Crystal & Space group & Case & Functional & Site-averaged nickel 2p3/2 XPS binding energy calculated with a core hole [eV] & Span of 2p3/2 XPS binding energies over all nickel sites [eV] \\
\hline
YNiAs & P-6m2 & - & r²SCAN, with a core hole & 852.36 & 0.00 \\
cubic Laves phase CeNi₂ & - & - & r²SCAN, with a core hole & 852.60 & 0.00 \\
V₅NiGe₂ & No. 140 & element: Ni & r²SCAN, with a core hole & 853.09 & 0.00 \\
hexagonal nickel nitride & - & element: Ni & r²SCAN, with a core hole & 852.44 & 0.00 \\